r2SCAN meta-GGA predicts that Si_Ta substitutional defect in amorphous Ta39Al14N47 (unweighted average over sites) (remark: a learned potential made the glass) has a Bader charge of Si of 1.33 e, a Bader volume of Si of 10.5 Å³, a magnetic moment of Si of 0 μB and a distance from Si to its nearest atom of 1.82 Å. r2SCAN meta-GGA gives I(i) diffusion in hexagonal tantalum nitride (P-6m2) (stable configuration: substitutional I plus the N it ejects, evaluated at the highest-energy saddle for three-dimensional diffusion, 2 N and 3 Ta around I, host N shifted out of lattice positions) a Bader charge of I of 0.35 e and a Bader volume of I of 16.0 Å³. B3LYP-D4/C-PCM gives the intermediate in the aqueous oxidation of the Si-Si bond of SiH(OH)-Si on an edge of a ten-atom cage cut from silicon and capped with H, as on a (100) face (a cluster model of silicon) by H2O2 with HCl (3 further explicit waters, etchant at 1 mol/L, its parts already together, multistep oxidation; at this point: adduct) a Si-Si distance (bond to the leaving group) of 2.364 Å. RPBE on r2SCAN geometries gives Zr(Ru) in cubic ruthenium aluminide (Pm-3m) (rich limits from the elemental reference phases or the onset of spontaneous vacancy formation, neglecting secondary compound phases) (remark: not checked against measurements) a solution energy (Ru-rich, Zr from bulk Zr) of 0.41 eV and a solution energy (Al-rich, Zr from bulk Zr) of -0.86 eV. HSE06 on r2SCAN geometries gives an O atom (bonded to 1 In and 2 Ga; 3.77 Å from the defect) at interstitial H (charge -1; as a hydroxyl; nearest metals Ga at 2.2 Å, Ga at 2.4 Å, In at 2.7 Å, In at 3.0 Å and Ga at 3.2 Å) in In-Ga-O in the amorphous phase (In:Ga at. ratio 1:5) (remark: such values missed their lab check; a learned potential made the glass; metals trap two of the electrons, and in HSE06 such forms are almost never as stable as charge +1; includes a lasting rearrangement of the glass; the sign means little, as η is near 1) a quadrupole coupling C_Q of ¹⁷O of 4.61 MHz. LDA on r2SCAN+rVV10 geometries predicts that an isolated slab with 6 metal-atom layers built from bulk P21/c Hf0.5Zr0.5O2 in the (-111) orientation (Hf and Zr in alternate planes, bare, doped with 1 La for Hf and 1 F for O per 44 Å² cell, dopants in the middle layers) (remark: not checked against measurements) has a solution energy (taking up hexagonal La2O3 and HF and giving off monoclinic HfO2 and H2O) of -0.108 eV per La and a magnitude of the change on doping in the vacuum-level step of 0.34 eV. LAK on r2SCAN geometries predicts that an In atom (bonded to 5 O at 2.05 to 2.20 Å) in amorphous In-Ga-Zn oxide (In:Ga:Zn = 2:1:3) (defect-free, quenched sample 5) (remark: such values missed their lab check, which had only other elements; a learned potential made the glass) has a quadrupole coupling C_Q of ¹¹⁵In of 159 MHz. r2SCAN meta-GGA gives oxygen vacancy in amorphous In–Sn–Zn–O (In:Sn:Zn = 1:1:1) (EF = E_CBM, μ = ½E(O2)) (remark: a learned potential made the glass; not checked against measurements; some of its traps are shallow in r2SCAN, and may ionise in a larger cell) a standard deviation over sites of the formation energy (charge 0) of 0.39 eV.